DFT results

We ran ωB97M-V//ωB97X-D3(BJ) on an intermediate in the gas-phase exchange of ligands between AlCl3 and AlI3 to give AlCl2I and AlClI2 (singlet, with both the old and the new bonds) (remark: not checked against measurements) and found that its H_rel (298 K, separated reactants as zero) is -112.8 kJ/mol.
We ran ωB97M-V//ωB97X-D3(BJ) on an intermediate of the gas-phase ligand exchange Ti(N(CH3)2)4 + BH3 → TiH(N(CH3)2)3 + BH2N(CH3)2 (singlet, with both the old and the new bonds) (remark: not checked against measurements) and found that its H_rel (298 K, separated reactants as zero) is -182.0 kJ/mol.
When the reactant-complex minimum on the gas-phase potential energy surface for the addition VOCl3 + BH3 → VH(BH2O)Cl3 (singlet) is calculated with PBE0-D3(BJ)//ωB97X-D3(BJ) (remark: not checked against measurements), the H_rel (298 K, separated reactants as zero) is -74.3 kJ/mol.
We ran PW6B95-D3(BJ)//ωB97X-D3(BJ) on the reactant complex of the gas-phase reaction Hf(CH3O)(MeCp)2(CH3) + SiH3NHSiH3 → Hf(N(SiH3)2)(CH3O)(MeCp)2 + CH4 (singlet; second reactant: a molecular model of an imide bridge; surface modeled: silicon nitride) (remark: not checked against measurements) and found that its H_rel (298 K, separated reactants as zero) is -32.3 kJ/mol.
When the reactant complex of the gas-phase protolysis Al(CH3CH(CH3)O)(CH3)2 + HCl → Al(CH3)2Cl + CH3CH(CH3)OH (singlet) is calculated with r2SCAN-D4//ωB97X-D3(BJ) (remark: not checked against measurements), the H_rel (298 K, separated reactants as zero) is -37.2 kJ/mol.
When the product complex of the gas-phase reaction CoCp(CO)2 + SiH(NH2)3 → CoH(CO)2 + Si(NH2)3(cyclo[CHCHCHCHCH]) (singlet; second reactant: a molecular model of a hydride on nitride; surface modeled: silicon nitride) is calculated with PW6B95-D3(BJ)//ωB97X-D3(BJ) (ωB97X-V for some structures) (remark: not checked against measurements), the H_rel (298 K, separated reactants as zero) is 71.4 kJ/mol.
When the reactant complex of the gas-phase ligand exchange Ni(CH2CHCH2)Cp + AlH(CH3)2 → NiHCp + Al(CH2CHCH2)(CH3)2 (singlet) is calculated with PW6B95-D3(BJ)//ωB97X-D3(BJ) (remark: not checked against measurements), the H_rel (298 K, separated reactants as zero) is -76.9 kJ/mol.
When the reactant complex of the gas-phase ligand exchange Cu(Me-amd) + BH3 → CuH + BH2N(C(CH3)(NCH3))(CH3) (singlet; Me-amd: N,N'-dimethylacetamidinate) is calculated with r2SCAN-D4//ωB97X-D3(BJ) (remark: not checked against measurements), the H_rel (298 K, separated reactants as zero) is -164.3 kJ/mol.